Calculated properties

Crystal  Space group  Theory  DOS(E_F) [per eV per atom]
Cu2 F1 S1  R3̄m, #166  r2SCAN meta-GGA  0.62
As1 Mg2 Ni3  P6₃/mmc, #194  r2SCAN meta-GGA  0.37